Calculated properties

DFT-r2SCAN run on Gd3Ni2 [C2/m] finished: stiffness coefficient c46 = 0.9 GPa